DFT results

According to one-shot HSE06 on r2SCAN+rVV10 orbitals and geometries, a free-standing (001) slab of monoclinic (P21/c) ZrO2 with 6 cation layers (with 1 adsorbed NH3 per face in a 27 Å² surface unit cell) (remark: not checked against measurements; sensitive to the arrangement of H; the k-mesh can miss a band edge) has an average ionization potential of the two surfaces of 6.71 eV, a mean electron affinity of the two faces of 1.87 eV and a calculated energy gap (counting any surface states) of 4.8 eV. At the one-shot HSE06 on r2SCAN+rVV10 orbitals and geometries level, a free-standing (-111) film of 4 cation layers cut from monoclinic (P21/c) HfO2 (bare) (remark: this method missed its lab check; the k-mesh can miss a band edge) shows an IE from the bulk valence band edge (two-face mean) of 8.01 eV. According to HSE06 on r2SCAN+rVV10 geometries, a Pca2_1 Hf0.5Zr0.5O2 (010) slab in vacuum (6 cation layers) (polar axis c, Hf and Zr in alternate planes, with 1 × (3 O replaced by 2 N) on each face per 27 Å² cell) (remark: not checked against measurements; the k-mesh can miss a band edge) has an ionization potential (IP) at the face with the higher vacuum level of 7.11 eV, an ionization energy of the surface with the lower vacuum level of 5.62 eV, an E_vac − E_CBM at the surface with the higher vacuum level of 3.89 eV, a depth of the conduction band minimum below the lower of the two surface vacuum levels of 2.40 eV and a calculated energy gap (counting any surface states) of 3.2 eV.